First-principles data

| Formula | Symmetry | Functional | Result |
|---|---|---|---|
| I-4m2 KGa3(110) on Pnma GeS(100) | - | r2SCAN+rVV10 with HSE06 band edges | valence band offset ΔEv (positive if lower in the substrate) 0.756 eV; conduction band offset ΔEc (positive if lower in the substrate) -0.413 eV |
| NaNiO4Sb | Imma | DFT-r2SCAN | ΔHf -1.56 eV per atom |
| SrTiO3 (100)/BaMoO4 (001) | - | r2SCAN+rVV10 with HSE06 band edges | valence band offset ΔEv (positive if lower in the substrate) 1.60 eV |
| Fm-3m Al(111) on I41/amd TbVO4(100) | - | r2SCAN+rVV10 | shortest distance across the interface 1.84 Å; interface dipole (ID) -0.495 eV |